Fe2CoPt5Ni2 (space group P2/m) by PBEsol → N(E) within ~0.4 eV of EF 1.146 states/eV per atom, spin polarisation of the electronic states near the Fermi level -42.32 %, highest spin magnetic moment among all atomic sites 2.945 μB
MoSi2 (space group Pnma) by r2SCAN → N(E) within ~0.4 eV of EF 0.095 states/eV per atom
LaPtPdIn (space group No. 187), Au(Pt) defect, substitution level 1/8 by HSE06 → N(E) within ~0.4 eV of EF 0.408 states/eV per atom
VFe₂NiPt₂ (space group No. 107) by PBEsol → N(E) within ~0.4 eV of EF 0.845 states/eV per atom, spin polarisation of the electronic states near the Fermi level -14.71 %, highest spin magnetic moment among all atomic sites 2.702 μB, excess enthalpy over a mechanical mixture of P4/mmm VFe₂Pt₃ and P4/mmm VFe₂Ni₃ -5.229 meV/atom